First-principles data

DD-PBE0 on HSE06 geometries run on wurtzite GaN, Ag_i, charge +2, spin 1/2, about Cs symmetry, nucleus: Ga with 4 N at 1.85 to 2.11 Å, 1 Ag at 2.35 Å and 3 Ga at 2.58 to 2.67 Å, part of the defect, 3.54 Å from the atom with the most spin finished: nuclear quadrupole coupling constant (NQCC) of gallium-69 = -40.8 MHz, Voronoi spin population of the atom = 0.001 electrons
PBEsol on HSE06 geometries run on β-Ga2O3 (C2/m), Hf on Ga's site next to Mg on Ga's site, charge +1, spin 1/2, on the Ga site with 6 O at a mean 2.00 Å and the Ga site with 6 O at a mean 2.00 Å, about C1 symmetry, nucleus: Ga with 4 O at 1.81 to 1.92 Å, 1.92 Å from the atom with the most spin finished: nuclear quadrupole coupling constant (NQCC) of gallium-69 = 25.2 MHz, Voronoi spin population of the atom = -0.003 electrons